Simulation summary

When the F-Mn pair (F(i)–Mn(Ga)) in gallium nitride (GaN) (charge +2, spin 1/2, about Cs symmetry, nucleus: F with 2 Ga at 1.91 Å and 1 N at 2.04 Å, part of the defect, 3.1 Å from the atom with the most spin) is calculated with HSE06 (remark: may be spin-contaminated; in a test radical the isotropic part was over 25% off the all-electron value), the ¹⁹F hyperfine A-tensor eigenvalue with the smallest absolute value is -186 MHz, the principal fluorine-19 hyperfine coupling of intermediate magnitude is -189 MHz, the ¹⁹F hyperfine A-tensor eigenvalue with the largest absolute value is -505 MHz and the core contribution to the ¹⁹F Fermi-contact hyperfine coupling is 74.6 MHz. We ran HSE06 on a C atom occupying an O lattice site in baddeleyite (zirconia) (on the O site with 3 Zr neighbours at a mean 2.09 Å, net spin 0 μB at charge +6 and 1 μB at charge +5) (remark: it has rearranged away from the named sites; one charge is never the lowest (negative U); an unsure charge correction) and found that its configuration-coordinate difference ΔQ between the q = +6 and q = +5 equilibrium geometries is 2.56 amu^½ Å and its max. atomic displacement, +6/+5 is 0.25 Å. We ran HSE06+D3(BJ) on a vacant O site near the amorphous Al2O3/monolayer MoS2 interface (6.2 Å into the amorphous Al2O3 from interface 1, total charge 0, reaction: the O vacancy + H2 → 2 H on its cations) (remark: one path at one site in one model; may include a change elsewhere in the stack; not checked against measurements) and found that its reaction energy ΔEr (EFS − EIS) is -2.76 eV. When a shorted capacitor of tetragonal (P4mm) PbTiO3 (001) on SrO-ended SrRuO3(001) and under Ag(001) (17 cation planes thick, ending in TiO2, cubic perovskite SrRuO3 and fcc Ag strained to fit the film, abrupt single-domain model, polarized away from the top interface) is calculated with PBEsol on r²SCAN+rVV10 geometries (remark: the same calculation in HSE06 missed its lab check; the top electrode is strained by up to 5.0%; sensitive to the k-mesh; carriers spilled into the film in r2SCAN+rVV10, so barriers and fields reflect a pinned band edge, not the interface), the electron Schottky barrier height with polarization pointing away from the interface is 0.75 eV, the n-type Schottky barrier with polarisation pointing towards the interface is -0.37 eV, the hole Schottky barrier height with polarization pointing away from the interface is 0.88 eV and the hole Schottky barrier height with polarization pointing toward the interface is 2.00 eV. We ran PBEsol on r²SCAN geometries on Cr migration by the vacancy mechanism in NiAl [Pm-3m] (on Ni's site, paired with a vacancy of Ni) (remark: not checked against measurements; an upper bound; activation energies built on it missed their lab check) and found that its migration energy for three-dimensional diffusion is 2.73 eV and its peak energy of the highest impurity–vacancy exchange step, measured from the most strongly bound impurity–vacancy pair is 2.35 eV. We ran PBEsol on HSE06 geometries on Al on Si's site next to a vacancy of O in ZrSiO4 [I41/amd] (charge +2, spin 1/2, about C1 symmetry, nucleus: Zr with 8 O at 2.13 to 2.32 Å, 4.73 Å from the atom with the most spin) and found that its ⁹¹Zr quadrupole coupling constant CQ is -23.8 MHz and its integrated spin magnetization in the atom's Voronoi volume is 0.002 electrons. When an ordered monolayer of the carboxylic acid C5H10O2 (R-COOH → RCOO* + ½ H2, R = butyl) on bare Pd(111) surface (3.81 molecules per nm², 1 per cell) is calculated with rev-vdW-DF2 (remark: not checked against measurements; r2SCAN+rVV10's magnetism here may be an artefact), the monolayer formation energy per molecule from the uncoated substrate and the vapor (negative values favorable) is -0.62 eV, the energy change per unit area on reaction of the gas with the uncoated surface (negative if energy is released) is -2.4 eV/nm² and the work function of the unfunctionalized surface is 5.60 eV. When an O atom (neighbours Ga at 1.89 Å (which has 5 O), Zn at 2.07 Å (3 O), Zn at 2.07 Å (4 O), Zn at 2.12 Å (5 O), Zn at 2.32 Å (4 O); 3.16 Å from the defect) at an O vacancy (charge 0; the missing O was bonded to 1 Ga and 3 Zn; nearest metals Zn at 1.2 Å, Ga at 1.9 Å, Zn at 2.3 Å, Zn at 2.6 Å and Zn at 3.6 Å) in a-InGaZnO (In:Ga:Zn = 2:1:2) (1 eV broadening, energy scale calibrated to ZnO's measured peak) is calculated with r²SCAN with a full core hole (remark: such values missed their lab check; a learned potential made the glass), the O K-edge onset energy (σ = 0.25 Mb) is 532.50 eV, the O K-edge absorption centroid position in the 528–548 eV window is 538.78 eV, the energy position of peak 1 of 2 in the O K-edge X-ray absorption near-edge structure is 534.6 eV and the E_peak (O K-edge XAS, 2nd of 2 peaks) is 540.8 eV.